DFT results

r2SCAN on r2SCAN+rVV10 geometries predicts that a surface O atom (bonded to H and Ta, and to Al of the adsorbate; 1.0 Å below the adsorbate-free surface's top heavy atom) beside the adsorbed product of the step O-AlMe(OiPr)* + H2O → O-Al(OH)(OiPr)* + CH4 (earlier: AlMe2(OiPr) monomer binds at O-H and loses Me as CH4) on amorphous Ta₂O₅ surface at a coverage of 4.7 OH per nm² (0.79 nm⁻² coverage) (remark: one small patch, and a learned potential made the glass; the surface is metastable, as it has a lower form; the product may have lower forms) has a Bader charge of O (ground state) of -1.44 e and a Bader charge of O (with the core hole, counting its charge) of -1.01 e. transition-state theory on HSE06-D3(BJ)//r2SCAN+rVV10 predicts that the reaction NH3(g) + C2H5* → NH2* + C2H6(g) (exchange with a surface group; the molecule's H atom bonds to the surface group's C atom, and the rest of the molecule stays on the surface) at a surface In atom on otherwise clean InN(112̄0) surface (neighbouring N site occupied by H, cell area 1.40 nm²) (remark: not checked against measurements; the barrier may be largely the molecule's release from another site) has a log10 of the rate of crossing the barrier in s⁻¹ (from the gas at 1 Torr, per free site, 550 °C) of 1.2, a log10 of the rate of crossing the barrier in s⁻¹ (from the gas at 1 Torr, per free site, 700 °C) of 1.4, a log10 of the rate constant of crossing the barrier in s⁻¹ (from the adsorbed state, 400 °C) of 0.2, a log10 of the rate constant of crossing the barrier in s⁻¹ (from the adsorbed state, 550 °C) of 2.6 and a log10 of the rate constant of crossing the barrier in s⁻¹ (from the adsorbed state, 700 °C) of 4.3. DFT (PBEsol) gives the band of the antisymmetric Ti-Cl stretch of Cl bonded to Ti (mixed with the bend of OH bonded to Hf and Ti; Hf-O stretch of OH bonded to Hf and Ti; the higher in wavenumber of 2 such; one mode per cell) at the reacting site after the step Hf-O-H* + TiCl4 → Hf-O-TiCl3* + HCl (earlier: HfCl4 binds at O-H and loses Cl as HCl, then H2O replaces the grafted group's Cl with OH, releasing HCl (three times)) on Q³ α-cristobalite SiO₂(101) surface (4.9 SiOH nm⁻²) (1.6 nm² surface cell) (remark: not checked against measurements; the product may have lower forms; rough, from few k-points) an infrared intensity (per cell, summed over both in-plane directions) of 7.7 km/mol. DFT (PBEsol) gives a single Mo adatom at a close-packed step, with Co in every second site of its edge, of Mo(110) (remark: the same calculation in r2SCAN+rVV10 missed its lab check on barriers; the added element's arrangement is assumed) a barrier for descending the step by a hop, from its upper edge of 0.745 eV and a Ehrlich-Schwoebel barrier by a hop (descent saddle less terrace saddle) of 0.450 eV. RPBE//r2SCAN+rVV10 gives the reaction HCl(g) → Cl(surface) + 1/2 H2(g) on InP (110) surface, bare before adsorption, with 2.7 × 10¹⁴ Cl atoms/cm² adsorbed (1.47 nm² supercell) (remark: r2SCAN+rVV10 missed its lab check on metals; a rebuilt layer, which a real surface needn't reach) a mean reaction energy (from zero up to this coverage) of -0.71 eV. RPBE//r2SCAN+rVV10 gives the etch step (*N)SiF3 + HF(g) + H2O(g) → *NH + H2O(g) + SiF4(g) (HF breaking the last Si-N back bond, with H2O as the proton's relay; once the site has reacted with 2 HF) on β-Si₃N₄(0001) (F: 6.0 nm⁻², NH: 6.0 nm⁻²) (cell area 1.50 nm²) (remark: not checked against measurements) a co-adsorption energy of both molecules before reaction (negative if bound) of -0.36 eV, a reaction energy (from the separated reactants to the separated products) of -1.35 eV, a reaction energy (from the separated reactants to the adsorbed products, before desorption) of -1.25 eV and a desorption energy of both gaseous products of -0.10 eV. harmonic transition-state theory on optB88-vdW//rev-vdW-DF2 predicts that AlH(CH₃)₂* dissociation to Al(CH₃)₂* + H* on the (110) face of Al-terminated Al₃Ti carrying 3.6 N(CH₃)₂ per nm² (supercell area of 1.4 nm²) (remark: the same calculation in rev-vdW-DF2 missed its lab check on clean surfaces' barriers; the layer rearranges into a higher form than its reference, and a lower one may exist; an adsorbed state may be short-lived; only an estimate, as no saddle converged) has a log10 of the backward rate constant in s⁻¹ (300 °C, per site at unit coverages) of 11.8. DFT (r2SCAN) gives a free-standing 0.71 nm thick (111) film of Ag [Fm-3m] (3 atomic layers, with 6.9 H atoms/nm² adsorbed in an ordered layer on the top face) (remark: the adsorbed layer is unstable against desorbing as molecules) a relaxed interlayer spacing (layers 1 and 2 from the top) of 2.406 Å and a relaxed interlayer spacing (layers 2 and 3 from the top) of 2.362 Å. optB88-vdW//rev-vdW-DF2 predicts that Al(N(CH₃)₂)I(ads) → AlI(ads) + N(CH₃)₂(ads) on D0₂₃ ZrAl₃(110) (Al-terminated) (remark: the same calculation in rev-vdW-DF2 missed its lab check) has an activation barrier from the adsorbed reactant of 0.93 eV. r2SCAN-D4/SMD//B3LYP-D4 predicts that the aqueous-phase reaction of H2O with GeH₂(GeH₃)-GeH₃ (Ge cluster model) that breaks the Ge-Ge bond (direct reaction in pure water with 2 more waters included explicitly, no intermediate adduct) (remark: this method missed its lab check; in ωB97M-V/SMD it lies below a neighboring minimum, so is no barrier from that side) has a Gibbs energy of the second transition state relative to the separated reactants (2 H transfers, 25 °C) of 150.7 kJ/mol. LDA + Kubo-Greenwood on PBEsol geometries gives a random distribution of Zn on the Si sublattice of NiSi (nickel monosilicide) [Pnma] (c = 6.2/100 per lattice site, or 12% relative to Si sites only, static ions, directional average) (remark: a cell changed shape, which a film might not allow) a residual resistivity of 20.4 μΩ cm and a residual resistivity per defect concentration of 3.3 μΩ cm per % of sites. PBEsol ΔSCF on r2SCAN+rVV10 geometries gives a C atom (in C2H5Zn; bonded to 2 H, C and Zn) of the adsorbed product of the step ZnEt2 → ZnEt* + Et* on bare TiN(100) (coverage 0.86 per nm²) (remark: not checked against measurements; the product may have lower forms) a core-level C 1s binding-energy shift (relative to C bonded to 2 H, C and Zn in gaseous ZnEt2, after adding the adsorbate-free surface's work function) of -2.73 eV. DFT (r2SCAN) predicts that B at the Σ9 (114)[1-10] symmetric tilt grain boundary in fcc Rh (interstitial, 3.26 solute atoms per nm²) has a shortest B-Rh distance of 2.06 Å, a Bader charge of the B solute of 0.26 e and an expansion normal to the boundary, relative to the clean one of 0.19 Å. DFT (r2SCAN) gives ruthenium impurity atoms dissolved in Ni₂Si (dinickel silicide) [Pnma] (Δμi ≤ 0 and vacancy E_f ≥ 0 as the only bounds on the rich limits, no limits from other compounds) (remark: this method missed its lab check) an equilibrium activation energy of diffusion by Ni vacancies, from its most stable site (Ni-rich) of 2.51 eV and an equilibrium activation energy of diffusion by Ni vacancies, from its most stable site (Si-rich) of 1.72 eV. r2SCAN+rVV10 predicts that an O atom (in ClMoO2; bonded to Mo, and to W of the surface; one of 2 alike) of the adsorbed product of the step MoO2Cl2 → MoO2Cl* + Cl* on W(110) surface with a 1/2 ML (2×1) oxygen overlayer in threefold sites (0.88 nm⁻² coverage) (remark: the product may have lower forms) has a bond length O-Mo of 1.82 Å, a bond length O-W (to the surface) of 2.04 Å and a height above the adsorbate-free surface's top heavy atom of 1.0 Å. HSE06 ΔSCF on r2SCAN+rVV10 geometries gives an F atom (bonded to Mo; F-Mo 1.83 Å; one of 2 alike) of intact adsorbed MoF6 on bare (101̄0) facet of hexagonal wurtzite ZnO (0.75 nm⁻² coverage) (remark: not checked against measurements; at best metastable, as a reacted form is lower; a bond of the surface opens; less sure, as electrons probably drifted into a level that the hole pulls down) a core-level F 1s binding-energy shift (relative to F bonded to Mo in gaseous MoF6) of -2.84 eV. DD-PBE0 on HSE06 geometries predicts that a Li–F defect pair (Li(Ga)–F(N)) in wurtzite gallium(III) nitride (charge +1, spin 1/2, about Cs symmetry, nucleus: Ga with 4 N at 1.93 to 1.94 Å, 1.94 Å from the atom with the most spin) has a quadrupole coupling eQVzz/h of ⁶⁹Ga of 7.81 MHz and a net spin on the atom (in its Voronoi cell) of -0.003 electrons. r2SCAN+rVV10 gives the etch step *OH + *OH → *O + H2O(g) (H2O forming from OH and a neighbouring OH; once the site has reacted with 2 HCl) on bare monoclinic WO3(001) (1.08 nm² cell) (remark: not checked against measurements; other bonds change too; the initial surface may have a lower form) a reaction energy (to the separated products, at the best site found) of 0.67 eV. RPBE gives Y at the Σ5 (001) twist grain boundary in fcc Cu (one solute atom per 0.64 nm²) (remark: the same calculation in r2SCAN missed its lab check) a segregation energy from a substitutional site in bulk Cu (negative if bound) (most stable site) of -1.14 eV. PBEsol ΔSCF on r2SCAN+rVV10 geometries predicts that an O atom (bonded to N, and to 2 Hf of the surface) of intact adsorbed N2O on clean (001) face of HfO₂ in the monoclinic phase (0.95 nm⁻² coverage) (remark: not checked against measurements; the surface is metastable, as it has a lower form) has a core-level O 1s binding-energy shift (relative to O bonded to N in gaseous N2O) of -3.65 eV. r2SCAN molecular dynamics gives the recoil ejection of O from the surface of bare amorphous Al₂O₃ (PKA: outermost O with 2 O–Al bonds to the surface, E_PKA = 11.21 eV, direction: outward normal, cell: 1.11 nm², temperature: 0 K, one trajectory) (remark: a learned potential made the glass) a force pulling the O back (at 4.73 fs) of 4.76 eV/Å, a force pulling the O back (at 10.04 fs) of 6.02 eV/Å, a force pulling the O back (at 15.4 fs) of 4.55 eV/Å, a force pulling the O back (at 23.35 fs) of 1.77 eV/Å, a force pulling the O back (at 32.5 fs) of 1.46 eV/Å and a force pulling the O back (at 44.69 fs) of 0.96 eV/Å. hybrid DFT (HSE06) predicts that a near-interface C_Si defect in SiO₂/4H-SiC(11̄00) (0.3 Å from interface 2 inside the 4H-SiC, coordinated by 3 C and 1 O) (remark: one site in one model) has a net spin moment (charge state -1) of 1 μB, a length of the C atom's shortest bond, to C (charge state -1) of 1.574 Å, an intrinsic atomic orbital (IAO) charge of the C atom (charge state -1) of 0.02 e and a largest Hirshfeld spin of one atom, on C (charge state -1) of 0.51 μB. HSE06+D3(BJ) gives an O vacancy near the interface of a-Al₂O₃ on ML WSe₂ (3.8 Å inside amorphous Al₂O₃ from interface 2, site coordinated by 3 Al, Fermi level at the valence band maximum of single-layer WSe₂, relative to O₂ molecules) (remark: one site in one model; not checked against measurements) a formation energy (charge +1) of 4.75 eV. r2SCAN ΔSCF on r2SCAN+rVV10 geometries gives a C atom (bonded to H and 2 C; one of 5 alike) of intact adsorbed aniline on pristine In₀.₅Ga₀.₅As(110) (0.69 nm⁻² coverage) (remark: its lab check passed, but had no case like this; the alloy is an ordered stand-in) a core-level C 1s binding energy (from the vacuum level of the adsorbate-free surface, calibrated to one measured line) of 289.71 eV. DD-RSH-CAM predicts that gadolinium incorporated on the germanium sublattice in ordered GeSe0.75S0.25 [P-1] (ordered alloy, host site 2i (neighbors: 1 × S, 2 × Se, ⟨d⟩ = 2.53 Å)) (remark: a further charge may be stable; this method missed its lab check) has a highest stable charge of 1 e and a lowest stable charge of 0.00 e. DFT (r2SCAN) gives an O atom (bonded to 2 In and 2 Zn; 2.91 Å from the defect) at interstitial H (charge -1; as a hydroxyl; nearest metals Zn at 2.2 Å, Zn at 2.2 Å, Zn at 2.6 Å, In at 2.7 Å and In at 2.9 Å) in indium zinc oxide (amorphous, 1 In per 2 Zn) (remark: not checked against measurements; a learned potential made the glass; it may ionize in a larger cell; metals trap two of the electrons, and in HSE06 such forms are almost never as stable as charge +1; without the cell's charged background, about 0.2 eV higher per unit of positive charge; with the core hole its sign may differ) an initial-state O 1s binding-energy shift (relative to its element's mean in the defect-free film) of 0.16 eV and an initial-state O 1s binding-energy shift (relative to the same atom without the defect) of 0.07 eV. HSE06 on r2SCAN geometries gives an O atom (bonded to 1 In, 1 Ga and 1 Zn; to 2 In and 2 Zn without the defect; 2.69 Å from the defect) at an O vacancy (charge +2; the missing O was bonded to 1 Ga and 2 Zn; nearest metals Zn at 2.0 Å, Ga at 2.4 Å, Zn at 2.7 Å, Zn at 2.8 Å and Ga at 3.3 Å) in amorphous In-Ga-Zn-O (In:Ga:Zn = 2:1:3) (remark: such values missed their lab check; a learned potential made the glass; includes a lasting rearrangement of the glass) a quadrupole coupling C_Q of ¹⁷O of 4.50 MHz. DFT (r2SCAN) predicts that a Ga atom (bonded to 5 O; to 4 O without the defect; 2.55 Å from the defect) at interstitial H (charge -1; as a hydroxyl; nearest metals Zn at 2.4 Å, Zn at 2.5 Å, Ga at 2.6 Å, Ga at 2.8 Å and Zn at 3.0 Å) in gallium zinc oxide (amorphous, 1 Ga per 1 Zn) (remark: not checked against measurements; a learned potential made the glass; metals trap two of the electrons; includes a lasting rearrangement of the glass; without the cell's charged background, about 0.2 eV higher per unit of positive charge; with the core hole its sign may differ) has an initial-state Ga 1s binding-energy shift (relative to its element's mean in the defect-free film) of 0.06 eV and an initial-state Ga 1s binding-energy shift (relative to the same atom without the defect) of -0.15 eV. hybrid DFT (HSE06) predicts that O-site N (N(O)) in m-zirconium oxide (at the O site with 3 Zr neighbors (average distance 2.09 Å), spin moment 1 μB in the +2 charge state and 0 μB in the +1 charge state, with the +1 charge state in a metastable structure) (remark: it has rearranged away from the named sites; one charge is never the lowest (negative U); such energies were too low in their lab check) has a vertical emission energy if radiative (electron capture at charge +2) of 1.82 eV and a vertical photoionization energy (electron release from charge +1) of 4.84 eV. DD-RSH-CAM predicts that Se on O's site in YAG (Y3Al5O12) [Ia-3d] (remark: an unsure finite-size correction; the carriers may be the host's own; a charge may not be stable; the host's gap may be too wide) has a transition level above valence band (+6/+4) of 1.80 eV and a transition level below conduction band (+6/+4) of 6.28 eV. hybrid DFT (HSE06) gives N on O's site next to Na on Mg's site in MgO [Fm-3m] (charge 0, spin 1, about C2v symmetry, nucleus: Mg with 5 O at 2.02 to 2.12 Å and 1 N at 2.22 Å, 2.22 Å from the atom with the most spin, mean of 4 alike) a quadrupole coupling eQVzz/h of ²⁵Mg of 2.00 MHz, a field-gradient asymmetry η of 0.85, a net spin on the atom (in its Voronoi cell) of 0.006 electrons, a net s spin on the atom (in its PAW sphere) of -0.001 electrons and a net d spin on the atom (in its PAW sphere) of 0.001 electrons. LAK with a full core hole on r2SCAN geometries gives an O atom (of a hydroxyl; neighbours Ga at 2.03 Å (which has 5 O), In at 2.08 Å (4 O); H at 0.981 Å; 0.98 Å from the defect) at interstitial H (charge +1; as a hydroxyl; nearest metals Ga at 2.4 Å, In at 2.7 Å, Ga at 2.8 Å, Zn at 2.9 Å and In at 3.5 Å) in amorphous InGaZnO₄ with a low mass density of 5.53 g cm⁻³ (1 eV smearing, energy calibration from the experimental ZnO peak position) (remark: such values missed their lab check; a learned potential made the glass) an onset of the O K-edge absorption (where the cross-section reaches 0.25 Mb) of 532.28 eV, a centroid of the O K-edge absorption (over 528 to 548 eV) of 539.19 eV, a peak energy of the O K-edge absorption (1st of 3 peaks) of 532.6 eV, a peak energy of the O K-edge absorption (2nd of 3 peaks) of 536.5 eV and a peak energy of the O K-edge absorption (3rd of 3 peaks) of 546.2 eV.